First-principles data

## Rh3CuAl4 (No. 47), substitutional Ni impurity at the Cu site (Ni_Cu), 1 in 4
optPBE-vdW results
density of states N(E) averaged over approximately EF ± 0.4 eV: 0.386 states/eV per atom

## η2-AlCu
r2SCAN+SOC results
remark: doubtful
density of states N(E) averaged over approximately EF ± 0.4 eV: 0.184 states/eV per atom

## TiCr3CuTe8 (R3m)
HSE06 hybrid DFT results
theoretical energy gap: 0.00 eV

## Pt3Ag2 (No. 139), (110) surface, 3.9 Å film
HISS results
WF: 5.25 eV

## LaIrAs2 (No. 166), (11-20) surface, 10.2 Å film
GAM results
density of states N(E) averaged over approximately EF ± 0.2 eV: 0.521 states/eV per atom

## GeBiSbTe4 (P2), neutral Sb interstitial, 28-atom cell, from the pure elements
DFT (PBEsol) results
E_form: -0.18 eV

## ordered Y4Ge2.5Sn0.5 (No. 82), substitutional Sb impurity at the Ge site (Sb_Ge) (site 1 of 2), 1 in 10
vdW-DF-cx results
remark: doubtful: it includes the strain energy of another functional's geometry
substitutional energy: -0.26 eV

## lead dioxide (No. 62), substitutional Hf impurity at the Pb site (Hf_Pb), 1 in 8
MS0 results
remark: doubtful: it includes the strain energy of another functional's geometry
substitutional energy: -8.33 eV

## ordered Mg0.5Zn0.5O (No. 33), (100) surface, 14.1 Å film
PBEsol+D3 results
ionization energy: 5.48 eV

## Pt7Ag5 (P2/m)
PET-OMAD-S (machine-learned potential) results
incompressibility: 191 GPa

## TaWO4 (Cm), neutral W-on-Ta antisite, 36-atom cell
r2SCAN+D3(BJ) results
average nearest-neighbor outward relaxation at the defect site: -0.024 Å
largest displacement of a host atom: 0.037 Å

## RuIr2Co, (100) film, about 8 Å thick ({110} on the underlying tetragonal axes), with Pt for the outermost Ru
PBEsol+DMFT results
largest screened d-shell local moment in the paramagnetic phase: 0.828 μ_B
largest instantaneous d-electron local moment: 1.676 μ_B
m*/m_band: 1.408